Crystal, Space group, System, Method, Remark, Result
the gas-phase dissociative ionization e⁻ + CoCl2(NHMe2) → CoCl2 + HNMe2⁺ + 2 e⁻, -, -, PBE0-D3(BJ)//ωB97X-D3(BJ), not checked against measurements, thermochemical onset at 0 K 9.37 eV
Ta(NH2)Cp2 adsorbed on N-terminated ε-TaN(10-11), -, -, RPBE//rev-vdW-DF2, the same calculation in rev-vdW-DF2 missed its lab check, "formation energy referenced to solid Ta and gas-phase CH4, NH3 and H2 10.85 eV"
layered hexagonal (held flat) AlN with Be on 4.17% of the cation sites and O on 4.17% of the anion sites, -, "stress-free, one quasi-random Al46Be2N46O2 cell", DFT-LDA, not checked against measurements, relative energy with respect to the wurtzite phase 186.4 meV per formula unit
SnF4(001), -, "ligand transfer F* + SiCl4 → Cl* + SiFCl3, which hands Cl to a top Sn atom (originally bonded to 6 F), 1.65 nm² cell", transition-state theory on rev-vdW-DF2//r2SCAN+rVV10, r2SCAN+rVV10 missed its lab check on barriers, "log10(rate/s⁻¹) per free site, from the gas at 1 Torr and 150 °C -8.8; log10(rate/s⁻¹) per free site, from the gas at 1 Torr and 250 °C -7.0; log10(rate/s⁻¹) per free site, from the gas at 1 Torr and 350 °C -5.8; log10 of the first-order rate constant in s⁻¹ for reaction of the adsorbed reactant at 150 °C 0.3; log10 of the first-order rate constant in s⁻¹ for reaction of the adsorbed reactant at 250 °C 2.4; log10 of the first-order rate constant in s⁻¹ for reaction of the adsorbed reactant at 350 °C 3.9"
co-substituted Sc_Al–O_N pair at the 180° (21-30) DW in wurtzite-phase AlN, -, "IDB*-type boundary kinked every 2½ cells, advancing by displacement of its kinks, defect in the +1 charge state occupying (0.333, 0.667, 0) and (0.667, 0.333, 0) of the non-polar parent structure's cell, 82 Å² of wall per defect", HSE06 on r2SCAN+rVV10 geometries, "not checked against measurements; uncorrected for its images' field, which can attract the wall", "ΔE‡ of the domain-wall step through the defect, easier direction 0.370 eV; migration barrier for the domain-wall step through the defect, harder direction 0.372 eV; ΔE_barrier for the DW to pass the defect, overall, easier direction 1.293 eV; overall energy barrier for the domain wall to pass the defect, harder direction 1.295 eV"
tantalum, "Im-3m, no. 229", "compressed along the [100] axis, cell otherwise free to relax", r²SCAN, -, separation r(Ta–Ta) of the neighboring atoms pulled apart most under compression to 0% strain 3.303 angstrom; separation r(Ta–Ta) of the neighboring atoms pulled apart most under compression to 0.8% strain 3.313 angstrom; separation r(Ta–Ta) of the neighboring atoms pulled apart most under compression to 2% strain 3.329 angstrom; separation r(Ta–Ta) of the neighboring atoms pulled apart most under compression to 4% strain 3.357 angstrom; separation r(Ta–Ta) of the neighboring atoms pulled apart most under compression to 5% strain 3.372 angstrom; separation r(Ta–Ta) of the neighboring atoms pulled apart most under compression to 5.5% strain 3.382 angstrom
Sr3Rh8B6, Fmmm, "r2SCAN structure, axes a < b < c", HSE, -, mean Fermi velocity vF 5.62 ×10⁵ m/s
"β-Si3N4(0001) with 6.0 OH and 6.0 NH per nm², in which F has replaced 2.0 OH per nm²", -, "reaction OH(surface) + HF(g) → F(surface) + H2O(g), cell area 1.50 nm²", rev-vdW-DF2//r2SCAN+rVV10, not checked against measurements; the starting surface has a lower form, average reaction energy from zero to this coverage -0.36 eV; average ΔE of reaction over the coverage range from 0.7 per nm² to the present coverage -0.39 eV
3-atom W cluster on the Ti(0001) surface, -, most stable horizontal arrangement, GGA-PBEsol, the program warned about an electronic state; the slab's magnetism may be an artefact, "minimum W–W distance within the cluster 2.52 angstrom; min. distance to a surface titanium atom 2.49 angstrom; ms of the cluster (Hirshfeld, net) 0.0 μ_B; binding energy of the cluster to the surface, relative to the free cluster in the same frozen geometry (positive if bound) 13.46 eV"
amorphous Al2O3 with 7.2 OH per nm², -, "surface O atom (bonded to 3 Al; accepting an H bond from O; 2.9 Å below the adsorbate-free surface's top heavy atom) beside intact adsorbed pyrrole, coverage 0.90 per nm²", HSE06 ΔSCF on r2SCAN+rVV10 geometries, "one small patch, and a learned potential made the glass; the surface is metastable, as it has a lower form; a bond of the surface opens", O 1s XPS binding energy referred to the vacuum level of the surface before adsorption and calibrated to a single measured peak 535.90 eV; O 1s binding energy shift relative to the substrate peak -0.09 eV
the sublimation 1/2 Al2(C6H12NO)2(Me)4(s) → AlC8H18NO(g) (C6H12NO has SMILES CC([O-])=NC(C)(C)C), -, "molecular crystal, space group C2", r2SCAN+rVV10//rev-vdW-DF2, the same calculation in rev-vdW-DF2 missed its lab check on differences between like compounds, energy of sublimation in the static-lattice approximation 107.0 kJ/mol; Δ_subH at 298 K 102.0 kJ/mol
reactant complex of the gas-phase oxidative addition Ru(dmbd)(CO)2 + Si2H6 → Ru(SiH3)2(dmbd)(CO)2, -, "singlet; dmbd: 2,3-dimethylbutadiene", ωB97X-D3(BJ), -, "S_rel (298 K, 1 bar, separated reactants as zero) -183.9 J/(mol K); length of the extra ruthenium-hydrogen bond connecting the two reaction partners 1.64 angstrom; Mayer bond order (MBO) of the additional Ru–H bond linking the reactants 0.54; total Hirshfeld charge of the reactant 1 fragment 0.19 e"
aqueous reaction Si(NH2)3(N(SiH3)2) + H2SO4 → Si(NH2)3(OS(O)2(OH)) + SiH3(NHSiH3), -, "1 M undissociated species in pure water, implicit solvent only", LC-ωPBE-D3(BJ)/SMD//B3LYP-D4, checked against only a few measurements, change in Gibbs energy on reaction at 25 °C -120.1 kJ/mol
a-C:H with 36 at.% H (modeled as C96H54), -, "reaction C=C + HF → C(F)-CH of one molecule with one C=C bond, at one 1.35 Å bond picked as typical, with the attacked C bonded to 3 C, and the double bond's other C to 1 H and 2 C at angles of 120° and 124° to the bond", r2SCAN+rVV10, this method missed its lab check on reaction energies; the glass is a bond-switching model, "ΔG of reaction at 25 °C, 1 bar per gas 0.43 eV; ΔG of reaction at 400 °C, 1 bar per gas 1.05 eV; ΔG of reaction at 900 °C, 1 bar per gas 1.87 eV"
gas-phase IrCl(CO)3 + H2 → IrH2Cl(CO)3 oxidative addition transition state, -, on the singlet surface, ωB97X-D3(BJ), -, modulus of the imaginary frequency ω‡ 217 cm^-1; total Hirshfeld charge of the reactant 1 fragment -0.07 e
gas-phase reaction Cd(OMe)2 → Cd(OMe) + OMe, -, -, r2SCAN-D4//PBE0-D3(BJ), not checked against measurements, bond-breaking enthalpy at 298 K 246.7 kJ/mol